Computed values

[TiCl2(OH)3(H2O)]²⁻(aq) (distorted octahedron, spin multiplicity 2) was studied in B3LYP-D4/C-PCM with no outer waters, where its maximum harmonic vibrational wavenumber equals 3812 cm^-1.
[Hf(C6H5O)(OH)3(H2O)2](aq) (distorted octahedral, singlet, ligand bound by 1 phenolic O; ligand, in any protonation state: phenolate) was studied in B3LYP-D4/C-PCM with no outer waters, where its maximum harmonic vibrational wavenumber equals 3854 cm^-1.
the [CaBr(H2O)6]⁺ cation in water (singlet, capped octahedral) was studied in B3LYP-D4/C-PCM with no outer waters, where its maximum harmonic vibrational wavenumber equals 3853 cm^-1.
[ReO3(C2H4NO2)(H2O)](aq) (distorted octahedral, singlet, ligand bound by 1 amine N and 1 carboxyl O; ligand, in any protonation state: glycinate) was studied in B3LYP-D4/C-PCM with no outer waters, where its maximum harmonic vibrational wavenumber equals 3808 cm^-1.
Within B3LYP-D4/C-PCM with no outer waters, [Sr(H3SiO4)(OH)(H2O)6](aq) (distorted dodecahedral, singlet, ligand bound by 1 OH, protonated at O ×2 and coordinated O; ligand, in any protonation state: silicate) is found to have a maximum harmonic vibrational wavenumber of 3850 cm^-1.
[TeOCl(OH)2(H2O)]⁻(aq) (distorted square-based pyramid, 2S+1 = 1) was studied in B3LYP-D4/C-PCM with no outer waters, where its maximum harmonic vibrational wavenumber equals 3837 cm^-1.